{"formula": "(101)-oriented alpha-cristobalite SiO₂ with 4.9 Q3 Si-OH surface sites per nm²", "case": "band of the antisymmetric Ru-C stretch of C bonded to O and Ru (one mode per cell) at the reacting site before the step O-Ru(C5H5)(CO)2* + H2O → O-Ru(OH)(CO)2* + CpH (earlier: RuCpEt(CO)2 binds at O-H and loses Et as C2H6), cell covering 1.6 square nanometres", "xc": "rev-vdW-DF2", "remark": "not checked against measurements", "IR band intensity per simulation cell (electric field along the surface normal) [km/mol]": 1.0}